* AlIn₂P₃ in Cmc2₁, (110) surface, 8.0 Å film: r2SCAN+rVV10 EA 3.64 eV
* Al₂Au₄CuMg in R-3m: HSEsol (remark: doubtful) DOS within ~0.4 eV of EF 0.206 states/eV per atom
* V3W2Mo3 in Immm, (010) surface, 8.7 Å film: HSE06 computed energy band gap 0.00 eV
* PbSSnTe in P2₁/m, (110) surface, 11.0 Å film: PBEsol valence band maximum below the vacuum level 4.36 eV